Within ωB97M-V/SMD//B3LYP-D4, Si–O bond cleavage in Si(OSiH3)2(OH)-OSiH3 (a cluster model of SiO2) by H3PO4 together with H3O⁺ in aqueous solution (3 further explicit waters, etchant at 1 mol/L, its parts already together, associative path) (remark: this method missed its lab check) is found to have a ΔE(TS3, Si–O cleavage) relative to isolated reactants of -14.4 kJ mol⁻¹.